DFT results

We ran r²SCAN on the (0001) surface plane of Ir2 Ru1 Y4 (#166) (15.5 Å film) and found that its density of states within about 0.2 eV of the Fermi energy is 0.533 states/eV per atom.
We ran r²SCAN on the (100) surface plane of Co2 Ni1 Si5 V1 (#44) (7.5 Å film) and found that its density of states within about 0.2 eV of the Fermi energy is 0.357 states/eV per atom.
When the (10-10) surface of Ag3CuIn3 (P63/mmc) (14.4 Å film) is calculated with rev-vdW-DF2, the density of states within about 0.2 eV of the Fermi energy is 0.364 states/eV per atom.
When TaVB4 (P6/mmm) is calculated with HSE06, the density of states within about 0.2 eV of the Fermi energy is 0.303 states/eV per atom.
We ran HSE06 on the (001) surface of Mg5Ga2 (C2/c) (9.1 Å film) and found that its density of states within about 0.2 eV of the Fermi energy is 0.293 states/eV per atom.
When the (11-20) surface of Ti6GaC (R-3) (11.6 Å film) is calculated with r²SCAN, the density of states within about 0.2 eV of the Fermi energy is 1.058 states/eV per atom.
We ran HSE06 on the (11-20) surface of Mn2Fe5Co (P3m1) (4.9 Å film) (remark: doubtful: the cells may differ in a second way, such as a distortion that only some of them made, so their differences needn't come from the stated change) and found that its density of states within about 0.2 eV of the Fermi energy is 0.318 states/eV per atom, its spin polarization near the Fermi level is -13.52 % and its maximum site-projected spin moment is 3.963 μ_B.
We ran r²SCAN on Mg3 Pd2 Pt1 (#123) and found that its density of states within about 0.2 eV of the Fermi energy is 0.240 states/eV per atom.
We ran r²SCAN on the (100) surface of CaPd2PAs (I4mm) (6.3 Å film) and found that its density of states within about 0.2 eV of the Fermi energy is 0.364 states/eV per atom.
When the (100) surface plane of Ca1 Ga2 Pt2 (#139) (4.1 Å film) is calculated with optB88-vdW (remark: doubtful), the density of states within about 0.2 eV of the Fermi energy is 0.656 states/eV per atom.
We ran GGA-PBEsol on the (100) surface plane of Ge1 Hf1 (#63) (9.3 Å film) (remark: doubtful) and found that its density of states within about 0.2 eV of the Fermi energy is 0.649 states/eV per atom.
When the (110) surface plane of La1 Ru3 Ta2 (#123) (6.6 Å film) is calculated with HSE06, the density of states within about 0.2 eV of the Fermi energy is 0.814 states/eV per atom.
We ran GGA-PBEsol on the (110) surface plane of Ag1 Ru1 Sc1 Zr1 (#99) (6.7 Å film) and found that its density of states within about 0.2 eV of the Fermi energy is 0.734 states/eV per atom.
When the (11-20) surface of Y2SnC (P63/mmc) (9.0 Å film) is calculated with EV93, the density of states within about 0.2 eV of the Fermi energy is 0.417 states/eV per atom.
We ran HSE06 on the (11-20) surface of AuCu3Sn2Bi2 (P3m1) (10.7 Å film) and found that its density of states within about 0.2 eV of the Fermi energy is 0.324 states/eV per atom.
We ran rMS-RPBEl on the (110) surface of Rh7In3 (C2/m) (7.7 Å film) and found that its density of states within about 0.2 eV of the Fermi energy is 0.992 states/eV per atom.